First-principles data

bare (0001) surface of α-Al2O3, Cl atom (bonded to P; one of 3 alike) of intact adsorbed PCl3, adsorbed at a surface density of 0.73 × 10¹⁴ per cm² by r2SCAN ΔSCF on r2SCAN+rVV10 geometries (remark: not checked against measurements; at best metastable, as a reacted form is lower) => initial-state component of the Cl 2p3/2 binding energy shift with respect to Cl bound to P in gaseous PCl3 0.84 eV
Ir(111) surface with a 1/4 ML (2×2) oxygen overlayer in fcc hollow sites, Cl atom (bonded to Si; one of 2 alike) of intact adsorbed SiMeCl3, adsorbed at a surface density of 0.98 × 10¹⁴ per cm² by r2SCAN ΔSCF on r2SCAN+rVV10 geometries (remark: not checked against measurements; at best metastable, as a reacted form is lower) => initial-state part of the Cl 2p3/2 shift (relative to Cl bonded to Si in gaseous SiMeCl3, after adding the adsorbate-free surface's work function) 0.82 eV